{"formula": "hexagonal lanthanum oxide", "case": "C_O defect, total magnetization (μB): 1 for q = +1, 2 for q = 0, metastable minimum for q = +1", "xc": "HISS", "remark": "one charge is never the lowest (negative U); a lower electronic state was found; such values missed their lab check", "PL band width W(0 K) for electron capture by the +1 state [eV]": 0.42}